Compound  Symmetry  System  Theory  Debye temperature derived from elastic moduli [K]
Cu6PtNiIrCo  Pm, monoclinic  (1,1) superlattice  PET-OMat-S (machine-learned potential)  354.4
Pt3Rb2Se2S2  Fmm2, orthorhombic  (1,1) superlattice  PET-OMat-S (machine-learned potential)  90.72
MnCuNaTeSe  P3m1, trigonal  (1,1) superlattice  PBEsol  213.3
YLiMg2  P4/mmm, tetragonal  (1,1) superlattice  PBEsol  300.1
SnCuNiCo  Amm2, orthorhombic  (1,1) superlattice  PET-OMat-S (machine-learned potential)  351.2
K4Sn2Ge2As2SbP  Cm  1 + 1 superlattice  SevenNet-l3i5 (machine-learned potential)  173.2
La2Y2PTeSe2  Pm  1 + 1 superlattice  MACE-MPA-0 (machine-learned potential)  273.8
AlSiSb  P3m1  -  PET-MAD-S 1.6 (machine-learned potential)  337.1